Simulation summary

Formula; Symmetry; System; Theory; Remark; Result
h-BN; P63/mmc; C on N's site, net spin 1 μB at charge 0 and 0 μB at charge -1; HISS; -; "mass-weighted displacement ΔQ between charge states 0 and -1 0.47 amu^½ Å; maximum displacement of any atom between the q = 0 and q = -1 geometries 0.06 Å"
zircon (O4SiZr); -; O-site N, total spin moment of 1 μB in the +4 charge state and 2 μB in the +3 charge state; r²SCAN; "it has rearranged away from the named sites; the same atoms are lower as another defect; one charge is never the lowest (negative U)"; "mass-weighted displacement ΔQ between charge states +4 and +3 9.45 amu^½ Å; maximum displacement of any atom between the q = +4 and q = +3 geometries 1.23 Å"
4H-CSi; -; Si-site P adjacent to a Si vacancy, hk configuration on the Si sublattice, M = 3 μB (q = 0) and 2 μB (q = -1), metastable geometry in the -1 charge state; HISS; the spin is unsure; "mass-weighted displacement ΔQ between charge states 0 and -1 0.86 amu^½ Å; maximum displacement of any atom between the q = 0 and q = -1 geometries 0.10 Å"
zinc-blende ZnS; F-43m; N on S's site, net spin 1 μB at charge 0 and 0 μB at charge -1; DD-r2SCAN; -; "mass-weighted displacement ΔQ between charge states 0 and -1 6.93 amu^½ Å; maximum displacement of any atom between the q = 0 and q = -1 geometries 0.76 Å"
GaAs (gallium arsenide); -; Ga-site Ag, total spin moment of 2 μB in the 0 charge state and 1 μB in the -1 charge state; DD-r2SCAN; -; "mass-weighted displacement ΔQ between charge states 0 and -1 1.87 amu^½ Å; maximum displacement of any atom between the q = 0 and q = -1 geometries 0.06 Å"
near-interface oxygen interstitial in Al2O3/4H-SiC(0001); -; 0.4 Å into the amorphous Al2O3 from interface 2, the C face, (000-1), of 4H-SiC against Al2O3, bonded to 1 C + 2 Si at charge +2, bonded to 1 Al + 1 C at charge -2; HSE06; "one site in one model; includes a wider rearrangement of the stack; involves a charge that breaks a bond of the interface's own; not converged with the cell's size; this method missed its lab check; includes rebonding"; mass-weighted displacement ΔQ between charge states 0 and -2 11.9 amu^½ Å
MgO; Fm-3m; Ni on Mg's site, net spin 0 μB at charge +2 and 1 μB at charge +1; DD-r2SCAN; -; "mass-weighted displacement ΔQ between charge states +2 and +1 1.64 amu^½ Å; maximum displacement of any atom between the q = +2 and q = +1 geometries 0.23 Å"
ZnSe (zinc selenide); -; Zn-site Sn, total spin moment of 0 μB in the +2 charge state and 1 μB in the +1 charge state; r²SCAN; -; "mass-weighted displacement ΔQ between charge states +2 and +1 2.96 amu^½ Å; maximum displacement of any atom between the q = +2 and q = +1 geometries 0.14 Å"
O vacancy near the interface of HfO2/SiO2 on Si(001); -; 0.8 Å inside a-SiO2, from interface 3, the second interface of SiO2 with HfO2, site with 2 Hf + 1 Si neighbours; HSE06; "one site in one model; one charge is only metastable; the defect moves or rebonds away from this site; not converged with the cell's size; this method missed its lab check; includes rebonding"; mass-weighted displacement ΔQ between charge states +2 and 0 11.2 amu^½ Å
alpha-quartz SiO2; P3221; interstitial B, net spin 0 μB at charge -1 and 1 μB at charge -2, in a metastable form at charge -2; HISS; -; "mass-weighted displacement ΔQ between charge states -1 and -2 3.46 amu^½ Å; maximum displacement of any atom between the q = -1 and q = -2 geometries 0.46 Å"
HfZrO4; Pc; La on Zr's site, net spin 1 μB at charge 0 and 0 μB at charge -1; HISS; the same atoms are lower as another defect; "mass-weighted displacement ΔQ between charge states 0 and -1 2.94 amu^½ Å; maximum displacement of any atom between the q = 0 and q = -1 geometries 0.25 Å"
rutile O2Ti; P42/mnm; Ti-site Ga, total spin moment of 2 μB in the +1 charge state and 1 μB in the 0 charge state; DD-r2SCAN; depends on the cell's size; "mass-weighted displacement ΔQ between charge states +1 and 0 3.19 amu^½ Å; maximum displacement of any atom between the q = +1 and q = 0 geometries 0.23 Å"